| Formula | Case | Functional | Remark | E_seg at the most stable site, relative to a bulk CuAl2 interstitial site (negative = bound) [eV] |
|---|---|---|---|---|
| O interstitial at the coincidence-site interface between θ-CuAl2(001) (Al-terminated) and WC-type TaN(0001) (N-terminated) | A = 1.08 nm² per solute, coincidence lattice of 3:15 surface meshes, azimuthal rotation 15°, TaN strained by 0.1% and -3.7% | GGA-PBEsol | not checked against measurements; an idealized interface, with no sites tried inside the TaN | -0.83 |